In experiments on unstrained SrO (Fm-3m), the band gap is 5.8 eV.
Task: estimate the DD-r2SCANH result for SrO (strontium monoxide) [P6_3/mmc] (biaxially strained by -1% in the (11-20) plane).
Answer: calculated band gap 5.50 eV

Q: What does GGA-PBEsol give for Mg2Sc2Li [I4/mmm] (biaxially strained by +2% in the (100) plane)?
A: The calculated band gap is 0.00 eV.